First-principles data

Crystal  Symmetry  Theory  Remark  Formation energy [eV/atom]
C2 Ge2 Nb3 Ti1  P3m1  r2SCAN+SOC  -  -0.69
V5Ru  P4/mmm  DFT (LDA)  doubtful: it includes the strain energy of another functional's geometry  -0.17
C3 N1 P2 Rh1 Sr3  Pm  SevenNet-l3i5 (machine-learned potential)  -  -0.36
C4 Hf1 Ti5  P3m1  MS-PBEl  doubtful: it includes the strain energy of another functional's geometry  -0.73
Ag1 Bi3 Cu3  I4mm  r2SCAN+SOC  -  0.27
Fe5 Si1 Sn2  Cmmm  PET-OMat-S (machine-learned potential)  not the ground state  0.08
Li2 Nb2 S5 Se1  Cm  SevenNet-0 (machine-learned potential)  -  -0.96
BeAg2GeO4  I-4  SevenNet-0 (machine-learned potential)  -  -1.36